Within DD-r2SCANH, Mg3CdZn4Se8 (P3m1) is found to have a calculated min. direct gap of 2.682 eV.
Within DFT-PBEsol, Ag₂AlBS₄ (I-4, tetragonal) is found to have a calculated min. direct gap of 2.163 eV.
Cu2SnCl6 (R3) (-1.5% biaxial strain in the (0001) plane) was studied in RS-DDH, where its calculated min. direct gap equals 2.650 eV.
Within HSE12+SOC, GaOF (R3m) (at 6 GPa) is found to have a calculated min. direct gap of 6.222 eV.
elpasolite Cs2KAlF6 (Fm-3m) was studied in DFT-PBEsol, where its calculated min. direct gap equals 6.975 eV.
CsAuZnSe2 (Cmme) (+2.25% shear strain between [001] and [100]) was studied in DFT-HSE06, where its calculated min. direct gap equals 2.813 eV.
SnHgS₂ (P-3m1, trigonal) was studied in AM05, where its calculated min. direct gap equals 0.676 eV.
Within WC, CsIn4Br5 (I4/m) (on the lattice of CsIn4I5) is found to have a calculated min. direct gap of 2.397 eV.
Cd₂In₂O₅ (R3m, rhombohedral) (fixed Zn₂In₂O₅ cell) was studied in DFT-r2SCAN, where its calculated min. direct gap equals 0.893 eV.
Al₆As₅Sb (P-4m2, tetragonal) (at 3 GPa) was studied in TM, where its calculated min. direct gap equals 0.997 eV.
CrAl₄ (Im-3m, cubic) was studied in DFT-HSE06, where its calculated min. direct gap equals 0.344 eV.
Within optB88-vdW, BaS₂O₆ (R3, rhombohedral) (fixed CaS₂O₆ cell) is found to have a calculated min. direct gap of 4.782 eV.
Within HISS, geikielite (MgTiO₃) (R-3, rhombohedral) ((11-20) in-plane biaxial strain of +2%) is found to have a calculated min. direct gap of 5.998 eV. Experimentally, unstrained MgTiO3 (geikielite, R-3) has a band gap of 3.7 eV.
ZnO (+1% strain applied along the [1-100] axis) was studied in r2SCAN+D3(BJ), where its calculated min. direct gap equals 1.239 eV. Measurements on unstrained ZnO (P63mc) find a band gap of 3.44 eV.
Within DFT-PBEsol, CdB₂PbO₆ (R-3, rhombohedral) is found to have a calculated min. direct gap of 1.828 eV.
Within PBEsol+U, Be₃ZnS₃Te (R3m, rhombohedral) is found to have a calculated min. direct gap of 1.435 eV.